{"compound": "lanthanum yttrium aluminum oxide LaYAl₂O₆", "space_group": "P4/mmm, No. 123", "method": "DFT-PBE", "lattice constant a [angstrom]": 5.333, "lattice parameter c [angstrom]": 3.761, "density ρ [g/cm³]": 5.864, "mean distance to the closest neighbouring atom [angstrom]": 2.037}
{"compound": "B2 ZnY", "space_group": "Pm3̄m, No. 221", "method": "DFT-PBEsol", "lattice constant a [angstrom]": 3.518, "density ρ [g/cm³]": 5.886, "mean distance to the closest neighbouring atom [angstrom]": 3.046, "expt.": "a = 3.577 Å (CsCl type, 298 K)"}
{"compound": "TaVSe5", "space_group": "I4mm", "system": "at 1 GPa", "method": "DFT-PBEsol", "lattice constant a [angstrom]": 6.558, "lattice parameter c [angstrom]": 11.51, "density ρ [g/cm³]": 4.207, "mean distance to the closest neighbouring atom [angstrom]": 2.315, "shortest center-to-vertex distance in the Ta coordination polyhedron [angstrom]": 2.343, "maximum first-shell Ta–neighbour separation r_max [angstrom]": 2.442}
{"compound": "NiAgAl2", "space_group": "R3m", "system": "+3% biaxial strain in the (0001) plane", "method": "DFT-PBE", "lattice constant a [angstrom]": 2.939, "lattice parameter c [angstrom]": 25.14, "density ρ [g/cm³]": 5.844, "mean distance to the closest neighbouring atom [angstrom]": 2.596, "shortest center-to-vertex distance in the Ni coordination polyhedron [angstrom]": 2.429, "maximum first-shell Ni–neighbour separation r_max [angstrom]": 2.429}